YZr2Zn in P4mm / r²SCAN / number of interstitial electrons per formula unit: 0.14
aluminium fluoride (AlF$_{3}$) in Cmcm, Si at the Al position (Si$_{Al}$), 8d (0.25, 0.25, 0), at the defect's most favourable chemical potentials / r²SCAN with HSE06 band edges / defect formation energy at the valence band maximum (q = +1): -5.41 eV / defect formation energy at the valence band maximum (q = 0): 3.76 eV / defect formation energy at the valence band maximum (q = -1): 11.92 eV
La$_{2}$Ni$_{3}$AuSn$_{4}$ in P$\bar{4}$m2, 197Au Mössbauer spectroscopy / r²SCAN / Au quadrupole splitting: -0.67 mm/s / V$_{zz}$(Au): -6.36 ×10²¹ V/m² / electric field gradient asymmetry η at the gold nucleus: 0.00
SrDy$_{2}$O$_{4}$ in Pnma / r²SCAN / dimensionless Fröhlich hole–phonon coupling constant: 5.02 / E$_{bind}$ of the hole polaron: 335 meV
dysprosium niobate (DyNbO$_{4}$) in I4$_{1}$/a, native Nb interstitial (Nb$_{i}$), defect formation energy minimized over growth conditions / r²SCAN with HSE06 band edges / E$_{form}$ (E$_{F}$ at midgap): 0.01 eV
Cs$_{3}$Na$_{2}$HgF$_{9}$ in P$\bar{3}$m1 / r²SCAN / V$_{zz}$(Hg): 0.82 ×10²¹ V/m² / electric field gradient asymmetry η at the mercury nucleus: 0.00
CoNi$_{9}$Al$_{2}$ in P$\bar{1}$ / r²SCAN + SOC / Co orbital moment for magnetization along [1 −0.43 −0.07]: 0.073 μ_B / Co orbital moment for magnetization along [0.49 1 −0.09]: 0.074 μ_B
Hg2GeO4 in Fddd, Sb on Ge's site, in equilibrium with the phases into which the crystal would decompose / r²SCAN+rVV10 with HSE06 band edges / E$_{form}$ (E$_{F}$ at midgap): 0.74 eV
gallium antimonide-I, vacancy-Be pair (V$_{Ga}$–Be$_{Ga}$) / HSE (remark: Be_Ga–v_Ga can rearrange into a lower defect) / binding energy of the complex (positive = bound) for Fermi level at the valence band maximum: -0.08 eV / binding energy of the complex (positive = bound) for neutral pair from neutral constituents: -0.08 eV
chromium diantimonide (CrSb$_{2}$) in P$\bar{1}$ / r²SCAN / ω$_{p}$: 1.06 eV / Fermi-surface rms average of v$_{F}$: 2.72 ×10⁵ m/s / ρ$_{0λ}$ product: 132 ×10⁻¹⁶ Ω m² / smallest intraband plasma frequency: 0.80 eV / ω$_{p}$,max: 1.30 eV / ρλ along the most favorable axis: 95.5 ×10⁻¹⁶ Ω m²
CrPt$_{2}$Cu in I4/mmm / r²SCAN / V$_{zz}$(Cr): 1.17 ×10²¹ V/m² / V$_{zz}$(Pt): 11.6 ×10²¹ V/m² / electric field gradient asymmetry η at the platinum nucleus: 0.10
Hf2(CN2)N2 in P-3m1, Nb on Hf's site / r²SCAN with HSE06 band edges / ε(+/0) − E$_{v}$: 2.86 eV / E$_{c}$ − ε(+/0): 0.68 eV / ε(0/-) − E$_{v}$: 3.07 eV / E$_{c}$ − ε(0/-): 0.47 eV / ε(-/3-) − E$_{v}$: 3.46 eV / E$_{c}$ − ε(-/3-): 0.08 eV